## C vacancy near the SiO2/4H-SiC(1-100) interface, distance to interface 2: 2.1 Å, within 4H-SiC, site coordination: 4 Si
HSE results
remark: one site in one model
net magnetic moment (spin only) in charge state -2: 0.00 Bohr magnetons
closest Si–Si distance across the vacancy at charge -2: 2.33 Å